First-principles data

compound; case; theory; remark; result
cubic gallium arsenide; Fe interstitial defect (Feᵢ), net charge: +1, number of unpaired electrons: 3; PBEsol; "rough, as an atom is too loosely held to be harmonic; sensitive to a small gap between the defect's levels"; "radial force constant k_r between Fe and each of its 2 nearest Ga neighbours 2.7 eV/Å²; Fe–Ga stretching force constant for the 3rd nearest Ga atom 2.7 eV/Å²; k_stretch(Fe–Ga) for the 4th nearest Ga 2.8 eV/Å²; radial force constant k_r between Fe and each of its 2 nearest As neighbours 0.5 eV/Å²; Fe–As stretching force constant for the 3rd nearest As atom 0.7 eV/Å²; k_stretch(Fe–As) for the 4th–6th nearest As 0.6 eV/Å²"
interstitial O at the asymmetric 52.2° grain boundary (3 -4 0)/(2 -11 10) (Σ75) in bcc W; site ranked 1 of 117 from the most stable by a learned potential, 0.66 solute atoms per nm²; RPBE; not checked against measurements; binding energy relative to the solute's most stable bulk W site, negative when bound -3.45 eV
the reaction SiCl2I2* → SiCl2I* + I* on Si/Ti-terminated C54-TiSi2(131) (axes a < b < c); -; rev-vdW-DF2; "not checked against measurements; an adsorbate has partly split"; reaction energy at infinite separation of the adsorbed species -1.28 eV
gas-phase formation of Al(SiCl₃)Cl₂ and HCl from AlCl₃ and SiHCl₃ by silylation; -; PW6B95-D3(BJ)//ωB97X-D3(BJ); not checked against measurements; ΔH‡(298 K) relative to separated reactants on the singlet surface 153.5 kJ mol⁻¹
electron-impact fragmentation of CrOCl₄ gas into the cation CrOCl₃⁺ and the atomic anion Cl⁻; -; r²SCAN-D4//ωB97X-D3(BJ); "not checked against measurements; the double hybrid and the other functionals disagree"; thermodynamic threshold energy at 0 K 6.81 eV
CH* + O* → OH* + C* on the Cu(111) surface; -; r²SCAN+rVV10//rev-vdW-DF2; the same calculation in rev-vdW-DF2 missed its lab check; transition-state energy relative to the separately adsorbed reactants 1.81 eV
a-InGaZnO₄ cooled at a rate of 3 × 10¹² K/s; O atom (bonded to 1 Ga and 2 Zn at 1.82 to 1.96 Å), quenched structure 7, no defects; r²SCAN; "such values missed their lab check; a learned potential made the glass"; "¹⁷O QCC (C_Q) 5.23 MHz; η_Q 0.32"
bilayer of α-In2Se3-type Ga2Se3 (fourfold side down) on α-In2Se3-type Ga2Se3 (fourfold side up) sliding from AcBbA BcCaB to AcBbA CaAbC stacking; atomic planes listed from the bottom, A/B/C for anions and a/b/c for cations; optB86b-vdW; "not checked against measurements; sensitive to the choice of valence shells"; "line energy of a shear domain wall in the Frenkel-Kontorova model 0.613 eV/nm; E_DW (tensile wall, FK model) 1.155 eV/nm; domain wall width w_tensile (FK model) 7.11 nm"
In-Ga-Zn oxide (amorphous, 2:1:1 metal atomic ratio); "O atom (bonded to 2 In and 1 Zn; 3.81 Å from the defect) at an O vacancy holding two H (charge +2; as one H on metal and a hydroxyl; the missing O was bonded to 3 In and 1 Zn; nearest metals Zn at 1.8 Å, In at 2.1 Å, In at 2.4 Å, In at 2.4 Å and Ga at 3.8 Å)"; r²SCAN; "not checked against measurements; a learned potential made the glass; without the cell's charged background, about 0.2 eV higher per unit of positive charge; with the core hole its sign may differ"; "initial-state O 1s core-level binding energy shift relative to the O average in the defect-free film -0.07 eV; initial-state contribution to the O 1s binding energy shift, referenced to the same atom with no defect present 0.27 eV"
ZnF₂(110) surface; reaction Zn(py)* + 2 F* → Zn vacancy + ZnF2(py)(g) (py = pyridine) at a top Zn atom (originally bonded to 5 F), 1.65 nm² surface cell; rev-vdW-DF2//r²SCAN+rVV10; not checked against measurements; E_des(etch product) 3.61 eV
isolated system of one neutral potassium atom and one neutral cadmium atom; pair potential normalized to the Coulomb repulsion of the bare nuclei, lowest electronic state obtained; scalar-relativistic r²SCAN; not checked against measurements; "screening function at an interatomic distance of 0.25 Å 0.181; screening function at an interatomic distance of 0.3 Å 0.145; screening function at an interatomic distance of 0.35 Å 0.115; screening function at an interatomic distance of 0.4 Å 0.0917; screening function at an interatomic distance of 0.45 Å 0.0747; screening function at an interatomic distance of 0.5 Å 0.0618"
hydroxylated monoclinic HfO2(-111), with 2.3 terminal OH and 2.3 bridging OH per nm²; "surface Hf atom (bonded to 6 O, and to O of the adsorbate; 1.5 Å below the adsorbate-free surface's top heavy atom) beside the adsorbed product of the step O-H* + Hf(MeCp)2Me(OMe) → O-Hf(MeCp)2(OMe)* + CH4, coverage 0.76 per nm²"; r²SCAN ΔSCF on r²SCAN+rVV10 geometries; "its lab check passed, but had no case like this; its calibration, in a metal, may not carry over; the product may have lower forms; less sure for a transition metal in a compound"; Hf 4f7/2 core-level binding energy (CLBE, from the surface's pre-adsorption vacuum level, aligned to one measured peak) 21.51 eV
InMe3 adsorbed on α-cristobalite SiO2(101) with 4.9 Si-CH3 per nm²; molecularly adsorbed at 0.61 per nm²; r²SCAN+rVV10; -; shortest non-bonded adsorbate In to surface H distance 3.07 Å
dissociation step *Co(CO)(NO) → *Co(NO) + *CO on the (100) facet of CoSi terminated by both Co and Si; -; rev-vdW-DF2; -; "Co-C bond length in the transition state (breaking bond) 3.05 Å; magnitude of the imaginary vibrational wavenumber at the saddle point, slab kept rigid 95 cm-1; net Bader charge of the adsorbate at the transition state -0.38 e; zero-point vibrational energy correction to the forward reaction barrier -0.02 eV"
the reaction WF5* → WF4* + F* on Si-terminated tetragonal WSi2(112); -; rev-vdW-DF2; "this method missed its lab check; further bonds break past the saddle"; activation energy from the adsorbed reactant 0.06 eV
the aqueous conversion of [Ca(NH3)(OH)(H2O)5]⁺ (capped trigonal prismatic, singlet) to [Ca(NH3)(OH)(H2O)4]⁺ (octahedral, singlet); balanced by liquid water; ωB97M-V/SMD//B3LYP-D4 with 12 explicit outer waters and a learned potential's vibrations; "not checked against measurements; unsure by about 10 kJ/mol"; standard ΔG at 25 °C 2.0 kJ mol⁻¹